Computed values

1. the reaction SiHOH* → OH* + SiH* on Si-terminated Mo3Si(110): optB88-vdW//rev-vdW-DF2 (remark: not checked against measurements) energy of reaction with all species adsorbed separately 0.24 eV
2. Si(001)-(2×1), bare except at the reaction site, reaction SnH2* → SnH* + H* (decomposition of an adsorbed fragment; the group's H moves to a surface Si atom that is bonded to its site) bridging neighbouring atoms of two dimers in one row (Si and Si), 2.36 nm² slab cell: HSE06-D3(BJ)//r2SCAN+rVV10 (remark: not checked against measurements) best-site reaction energy to the product, among the sites sampled -0.86 eV
3. H2O* + O* → 2 OH* on the Mo(110) surface: RPBE//rev-vdW-DF2 (remark: not checked against measurements) energy of reaction with all species adsorbed separately -0.06 eV
4. dissociation step *CCHCCHC → *CCHC + *CHC on O/Ru(0001) with 9.8 O atoms per nm² already on the surface, simulation cell of 1.02 nm² in the surface plane: rev-vdW-DF2 (remark: not checked against measurements; the layer rearranges into a higher form than its reference, and a lower one may exist) energy of reaction with all species adsorbed separately 0.61 eV
5. amorphous SiO2 surface bearing 1.4 free OH groups per square nanometer, etch step (*O)3Si(OH) + HF(g) + H2O(g) → (*O)2SiF(OH) + *OH + H2O(g) (HF breaking the Si-O back bond, with H2O as the proton's relay), scission of the 1.66 Å bond at the Si with starting Si-O bonds of 1.62, 1.63, 1.65 and 1.66 Å, in-plane cell area 1.45 nm²: HSE06-D3(BJ)//r2SCAN+rVV10 with a ωB97M-V cluster correction (remark: not checked against measurements; one patch of a glass that a learned potential made; one site of one small amorphous model; the surface is metastable, as it has a lower form) reaction energy before product desorption (relative to isolated reactants) -2.61 eV
6. reaction Rh(EtCp)(cod)* → Rh(cyclo[CCH2CH2CHCHCH2CH2CH])(EtCp)* + H* on Rh(211), cod: 1,5-cyclooctadiene: r2SCAN+rVV10//rev-vdW-DF2 (remark: this method puts whole depositions too far uphill; the slab's lower magnetic state isn't used) energy of reaction with all species adsorbed separately -0.36 eV
7. clean α-Al2O3(0001) surface, etch step *OH + *OH → *O + H2O(g) (H2O forming from OH and a neighbouring OH; once the site has reacted with 2 HCl), lateral cell area of 1.37 nm²: r2SCAN+rVV10 (remark: not checked against measurements; the initial surface may have a lower form) ΔE_rxn including desorption of the products 2.89 eV, ΔE to the adsorbed final state, prior to desorption 1.50 eV
8. CH2NCH2* → CH2N* + CH2* on Si-terminated tetragonal WSi2(112): rev-vdW-DF2 (remark: not checked against measurements; the surface itself rearranges) energy of reaction with all species adsorbed separately -0.02 eV
9. AlH3* → AlH2* + H* on Al/Rh-terminated RhAl(110): r2SCAN+rVV10//rev-vdW-DF2 (remark: this method puts whole depositions too far uphill) energy of reaction with all species adsorbed separately -0.10 eV
10. otherwise H-covered Si(001)-2×1, reaction BH2* + H* → BH* + H2(g) (elimination from an adsorbed fragment; the group's H leaves with the other site's H) at neighbouring atoms of two dimers in one row (Ge-BH2 and Ge-H), 2.36 nm² cell: HSE06-D3(BJ)//r2SCAN+rVV10 with a ωB97M-V cluster correction (remark: not checked against measurements; other bonds change too; the path's product lies well above the lowest; the surface rearranged as it relaxed) overall reaction energy, products separated 2.26 eV, energy change of reaction up to the adsorbed products 2.18 eV, E_des of the gaseous product 0.08 eV
11. WOF4 + B → WOF3 + BF reaction with all species adsorbed on W(110): r2SCAN+rVV10//rev-vdW-DF2 (remark: this method puts whole depositions too far uphill) energy of reaction with all species adsorbed separately -1.08 eV
12. clean TiN(100) surface, reaction C2H3O2* + H2O → AcOH + OH* at a full inhibitor layer of acetic acid (bound by AcOH → C2H3O2* + ½ H2; 5.6 per nm²), lateral cell area: 1.78 nm²: RPBE//r2SCAN+rVV10 (remark: r2SCAN+rVV10 missed its lab check on layers' densities and losses) reaction energy from the separated reactants to the adsorbed products 1.19 eV, E(separated products) − E(separated reactants) 0.81 eV, product desorption energy -0.37 eV
13. amorphous Si3N4 with 4.3 NH2 and 4.3 NH per nm², reaction N-H* + SiHCl3 → N-SiHCl2* + HCl, 1.16 nm² cell: ωB97M-V//r2SCAN+rVV10 (remark: not checked against measurements; its edge-sharing tetrahedra may be unusually reactive; one patch of a glass that a learned potential made; the adsorbed by-product has given its proton to another atom; the slab has a lower form) reaction energy from the separated reactants to the adsorbed products -0.99 eV, product desorption energy 0.79 eV
14. α-AlF3(01-12) at its fivefold site, ligand transfer F* + SiCl2(CH3)2 → Cl* + SiFCl(CH3)2, which hands Cl to a top Al atom (originally bonded to 5 F), 1.92 nm² cell: r2SCAN+rVV10 (remark: not checked against measurements; the ligand ends on another atom) energy of reaction between the separated reactants and the separated products -0.12 eV, desorption energy (E_des) of the gas-phase product 1.08 eV
15. reaction iPr-amd* + HI* → HiPr-amd* + I* on Cu(111), HiPr-amd: N,N'-diisopropylacetamidine, iPr-amd: N,N'-diisopropylacetamidinate: optB88-vdW//rev-vdW-DF2 (remark: not checked against measurements) energy of reaction with all species adsorbed separately -1.77 eV
16. the reaction NH2* + NH* → NH3* + N* on Hf/N-terminated HfN(100): rev-vdW-DF2 (remark: not checked against measurements; the program warned about an electronic state) energy of reaction with all species adsorbed separately 1.40 eV
17. NH2/NH3-terminated AlN(0001), with NH2 on 3/4 and NH3 on 1/4 of the topmost Al atoms, reaction NH2* + EtOH → OEt* + NH3 (EtOH = ethanol), lateral cell area: 1.00 nm²: optB88-vdW//r2SCAN+rVV10 (remark: not checked against measurements; the gaseous product is hardly bound there; the polar slab has an unscreened field) reaction energy from the separated reactants to the adsorbed products 2.41 eV
18. CoH(PF2)(PF3)2* → Co(PF2)(PF3)2* + H* on Al/Co-terminated CoAl(110): rev-vdW-DF2 (remark: this method puts whole depositions too far uphill; the program warned about an electronic state) energy of reaction with all species adsorbed separately -0.19 eV
19. CH3NCH2* → CH2NCH2* + H* on Ni/Si-terminated NiSi(111): optB88-vdW//rev-vdW-DF2 (remark: not checked against measurements) energy of reaction with all species adsorbed separately -0.10 eV
20. amorphous phase of Si4O5N2, reaction Si-N + NH3 → Si-NH2 + H-N of one molecule with one Si-N bond, minimum over the sampled bonds of this type: r2SCAN on r2SCAN+rVV10 geometries (remark: the same calculation in r2SCAN+rVV10 missed its lab check on reaction energies; a learned potential made the glass) product-state energy with the free molecule plus empty glass as the zero of energy (negative = more stable) -1.66 eV
21. the reaction CHNH* → CNH* + H* on Al/Ni-terminated NiAl(110): optB88-vdW//rev-vdW-DF2 (remark: not checked against measurements) energy of reaction with all species adsorbed separately 0.29 eV
22. Ir(CH2CHCH2)(CO)3 + H → Ir(CO)3 + CH3CHCH2 reaction with all species adsorbed on Ir(111): rev-vdW-DF2 (remark: this method puts whole depositions too far uphill; a bond is so stretched that an adsorbate may be little more than its pieces; a ligand is bound by another atom than usual) energy of reaction with all species adsorbed separately -0.06 eV
23. the reaction Ti(N(CH3)2)4* → Ti(CH3NCH2)(N(CH3)2)3* + H* on Si-terminated C54-TiSi2(111): rev-vdW-DF2 (remark: this method puts whole depositions too far uphill) energy of reaction with all species adsorbed separately 0.30 eV
24. HfO2(-111) (monoclinic, fluorinated surface, 18.3 F/nm²), ligand transfer F* + BBr3 → Br* + BFBr2, which hands Br to a top Hf atom (originally bonded to 5 F and 3 O), lateral cell area of 1.31 nm²: r2SCAN+rVV10 (remark: not checked against measurements; a surface atom is also pulled from its site; the product has a lower form; the starting site has a lower form; the surface is metastable, as it has a lower form) energy of reaction between the separated reactants and the separated products 0.45 eV, desorption energy (E_des) of the gas-phase product 0.59 eV
25. fluorinated monoclinic ZrO2(-111), with 18.0 F per nm², etch step *ZrF4 + *O + HF(g) + H2O(g) → *ZrF4-F + *O-H + H2O(g) (HF splitting its H-F bond over ZrF4 and O, with H2O as the proton's relay), at a site with one Zr that starts bonded to O at 1.97, O at 1.99, O at 2.24, F at 2.02, F at 2.07, F at 2.16 and F at 2.36 Å, 1.33 nm² cell: rev-vdW-DF2//r2SCAN+rVV10 (remark: not checked against measurements; an adsorbed atom ends beneath the surface; other bonds change too; the surface is metastable, as it has a lower form) reaction energy from separated reactants to separated products at the most favorable site found 0.15 eV
26. the reaction CuCl* + Al* → AlCl* + Cu* on Al-terminated θ-CuAl2(001): r2SCAN+rVV10//rev-vdW-DF2 (remark: this method puts whole depositions too far uphill; the surface itself rearranges) energy of reaction with all species adsorbed separately 0.19 eV
27. bond cleavage in adsorbed SiCl2I2 yielding SiClI2* + Cl* on the Mo/Si termination of tetragonal MoSi2(110): RPBE//rev-vdW-DF2 (remark: not checked against measurements) energy of reaction with all species adsorbed separately -0.77 eV
28. bond cleavage in CH3C(CH2)(CH3)NH2* yielding CH3C(CH2)2NH2* and H* on the Mo/N-terminated (001) facet of β-phase Mo2N: r2SCAN+rVV10//rev-vdW-DF2 (remark: not checked against measurements) energy of reaction with all species adsorbed separately -0.34 eV